free-standing (001) slab of polar orthorhombic (Pca21) Hf0.5Zr0.5O2 with 6 cation layers, polar axis c, Hf and Zr in alternate planes, with 2 NH3 taken up on each face per 26 Å² cell, faces named by its polarization as cut by r²SCAN+rVV10 (remark: not checked against measurements; the film left that phase as it relaxed, and what it became depends on the search) -> mean cation–anion bond length in cation layer 1 (numbered from the positively polarized face) 2.141 Å, mean cation–anion bond length in cation layer 2 (numbered from the positively polarized face) 2.118 Å, mean cation–anion bond length in cation layer 3 (numbered from the positively polarized face) 2.120 Å, mean cation–anion bond length in cation layer 4 (numbered from the positively polarized face) 2.119 Å, mean cation–anion bond length in cation layer 5 (numbered from the positively polarized face) 2.119 Å, mean cation–anion bond length in cation layer 6 (numbered from the positively polarized face) 2.137 Å
unsupported 4-cation-layer HfO2 (001) slab cleaved from the monoclinic P21/c phase, in-plane lattice relaxed, with areas as cut, bare by r²SCAN+rVV10 (remark: not checked against measurements; the film left that phase as it relaxed, and what it became depends on the search) -> average bond length d_avg in cation layer 1 from the surface (mean of both sides of the slab) 2.060 Å, average bond length d_avg in cation layer 2 from the surface (mean of both sides of the slab) 2.102 Å
free-standing (100) slab of polar orthorhombic (Pca21) ZrO2 with 6 cation layers, polar axis c, at -1.5% biaxial strain, bare by r²SCAN+rVV10 (remark: not checked against measurements) -> average bond length d_avg in cation layer 1 from the surface (mean of both sides of the slab) 2.046 Å, average bond length d_avg in cation layer 2 from the surface (mean of both sides of the slab) 2.111 Å, average bond length d_avg in cation layer 3 from the surface (mean of both sides of the slab) 2.126 Å
substrate-free alpha-Al2O3 film (R-3c corundum) with (10-10) orientation and 9 layers of cations, indexed on a 4.8 × 4.8 × 13.0 Å cell, bare by r²SCAN+rVV10 (remark: not checked against measurements) -> average bond length d_avg in cation layer 1 from the surface (mean of both sides of the slab) 1.806 Å, average bond length d_avg in cation layer 2 from the surface (mean of both sides of the slab) 1.876 Å, average bond length d_avg in cation layer 3 from the surface (mean of both sides of the slab) 1.889 Å, average bond length d_avg in cation layer 4 from the surface (mean of both sides of the slab) 1.897 Å, average bond length d_avg in cation layer 5 from the surface (mean of both sides of the slab) 1.904 Å